1. SnGe3Si12 in Cm, +0.8% biaxial strain in the (100) plane: PET-MAD-S 1.6 (machine-learned potential) energy relative to the unstrained cell 1.260 meV/atom, mean in-plane stress, positive in tension 1.185 GPa
2. HfRu<sub>2</sub>NiSi<sub>4</sub> in Pm: r2SCAN density of states within about 0.2 eV of the Fermi level 0.297 states/eV per atom
3. ZrS<sub>2</sub> in I4<sub>1</sub>/amd: LDA (remark: doubtful: it includes the strain energy of another functional's geometry) formation energy -1.60 eV per atom; vs lab value: ZrS2 (α, P-3m1): formation enthalpy = -577.39 kJ/mol (298 K)
4. TiWTe8 in P422: PBE (remark: without LO-TO splitting) highest zone-center phonon 226 cm⁻¹
5. Mn<sub>2</sub>CoNiSb<sub>2</sub> in R3m, -0.8% (11-20) biaxial strain: PBE lattice constant a 4.118 Å, lattice constant c 20.19 Å, density 7.857 g/cm³, mean distance to the nearest neighbour 2.508 Å, shortest distance from Ni to its first shell of neighbours 2.524 Å, longest distance from Ni to its first shell of neighbours 2.552 Å
6. MnIr<sub>3</sub> in Cmcm, +2% (001) biaxial strain: PBEsol magnetic moment 0.00 μB per atom
7. Hf2CN in C2: PBE shortest distance from C to its first shell of neighbours 2.280 Å, longest distance from C to its first shell of neighbours 2.303 Å
8. rhombohedral Al2GaInSe6 in R3, #146, +2% [11-20] uniaxial strain, lateral dimensions fixed: PBEsol (remark: doubtful: the gap is so narrow that the bands may be crossed or inverted) calculated band gap 0.07 eV
9. CoPd2Fe in P4/mmm: PBE magnetic moment 1.39 μB per atom
10. ZrCd<sub>2</sub> in I4/mmm: PBEsol density of states within about 0.2 eV of the Fermi level 0.608 states/eV per atom, mean Fermi velocity 5.634 10⁵ m/s
11. WMoSe<sub>4</sub>, sheet, both in-plane lattice constants changed by -0.5%: HSE06 electron affinity 3.48 eV
12. TaHf2Si3C6 in P3m1: PET-MAD-S 1.6 (machine-learned potential) formation energy -0.20 eV per atom